Computed values

With DFT (r2SCAN), we obtain for argon at an interstitial site in Ni2Si (space group Pnma) (most stable site, Ar takes a site of Si and pushes that atom out, Ar next to 9 Ni and 1 Si, host Si/Ni displaced off the lattice sites) a smallest ħω of the three localized Ar modes in a rigid host lattice of 22 meV, an intermediate ħω of the three localized Ar modes in a rigid host lattice of 24 meV and a ħω_max of the three Ar modes (fixed host) of 33 meV.